DFT results

polar Pca2₁ HfO2 containing Sc on 6.25% of cation sites together with compensating O-site vacancies on 1.56% of O sites, epitaxially strained to the (111) plane of the polar phase at +3% biaxial strain, in its own lowest-energy orientation, single Hf30Sc2O63 SQS
functional: r2SCAN
remark: not checked against measurements
shortest pseudocubic lattice parameter: 5.094 Å
intermediate pseudocubic lattice constant: 5.116 Å
longest edge of the pseudocubic cell: 5.315 Å